{"formula": "CaAgAs", "sg": "P-62m", "xc": "HSE", "net moment [μB per atom]": 0.00}
{"formula": "GaSiP", "sg": "P3m1", "xc": "r²SCAN", "net moment [μB per atom]": 0.00}
{"formula": "NaH", "sg": "Fm-3m", "xc": "rev-vdW-DF2", "net moment [μB per atom]": 0.00}
{"formula": "MgZnNF", "sg": "P4/mmm", "xc": "r²SCAN", "net moment [μB per atom]": 0.00}
{"formula": "Na2TiO3", "sg": "Imm2", "xc": "HSE", "net moment [μB per atom]": 0.00}
{"formula": "NaLi2Cu2P2", "sg": "P63mc", "xc": "r²SCAN", "net moment [μB per atom]": 0.00}
{"formula": "MgNb2O5", "sg": "Cmcm", "xc": "GGA-PBEsol", "net moment [μB per atom]": 0.00}
{"formula": "Cd2ScAsO6", "sg": "R-3", "xc": "HSE", "net moment [μB per atom]": 0.00}
{"formula": "Rb2Na2BeP2", "sg": "R-3m", "xc": "r²SCAN", "net moment [μB per atom]": 0.00}
{"formula": "Mg6Pd", "sg": "I4/mmm", "xc": "GGA-PBE", "net moment [μB per atom]": 0.00}
{"formula": "Na2SrCdBi2", "sg": "Pmc21", "xc": "r²SCAN", "net moment [μB per atom]": 0.00}
{"formula": "Li4TaAs3", "sg": "Ibca", "xc": "r²SCAN", "net moment [μB per atom]": 0.00}
{"formula": "Th2AsO3", "sg": "I4/mmm", "xc": "r²SCAN", "net moment [μB per atom]": 0.00}
{"formula": "Li3MnBr5", "sg": "P1", "xc": "r2SCAN+U", "remark": "the magnetic order is undecided", "net moment [μB per atom]": 0.56}
{"formula": "Mg2Ir3Si", "sg": "P6_3/mmc", "xc": "r²SCAN", "net moment [μB per atom]": 0.00}
{"formula": "SrHgSn2O6", "sg": "Pmn2_1", "xc": "r²SCAN", "net moment [μB per atom]": 0.00}
{"formula": "Ca6SiN2Se", "sg": "R32", "xc": "HSE", "net moment [μB per atom]": 0.00}
{"formula": "Cs3BN2", "sg": "C2/c", "xc": "r2SCAN+rVV10", "net moment [μB per atom]": 0.00}
{"formula": "Lu7Pd2Te2", "sg": "Imm2", "xc": "r2SCAN+rVV10", "net moment [μB per atom]": 0.00}
{"formula": "TiVC2", "sg": "R-3m", "xc": "r²SCAN", "net moment [μB per atom]": 0.00}
{"formula": "KNaMgGeO4", "sg": "Pc", "xc": "r²SCAN", "net moment [μB per atom]": 0.00}
{"formula": "alpha-NaFeO2-type SrHfN2", "sg": "R-3m", "xc": "HSE", "net moment [μB per atom]": 0.00}
{"formula": "Hg2AuSbF6", "sg": "R3", "xc": "r²SCAN", "net moment [μB per atom]": 0.00}
{"formula": "matlockite (PbClF)", "sg": "P4/nmm", "xc": "GGA-PBEsol", "net moment [μB per atom]": 0.00}
{"formula": "Ra2Mg", "sg": "I4/mmm", "xc": "r²SCAN", "net moment [μB per atom]": 0.00}
{"formula": "Na5SnSb", "sg": "R3m", "xc": "r²SCAN", "net moment [μB per atom]": 0.00}
{"formula": "spinel GeSi2N4", "xc": "r²SCAN", "net moment [μB per atom]": 0.00}
{"formula": "caesium dihydrogen phosphate", "sg": "P2_1", "xc": "r²SCAN", "net moment [μB per atom]": 0.00}
{"formula": "Sr2NiN2", "sg": "I4/mmm", "xc": "r²SCAN", "remark": "the magnetic order is undecided", "net moment [μB per atom]": 0.00}
{"formula": "RbLaPdO3", "sg": "C2/m", "xc": "r²SCAN", "net moment [μB per atom]": 0.00}
{"formula": "Sb4O5Br2", "sg": "P2_1/c", "xc": "r²SCAN", "net moment [μB per atom]": 0.00}
{"formula": "Hf2NiP", "sg": "P2_1/m", "xc": "r²SCAN", "net moment [μB per atom]": 0.00}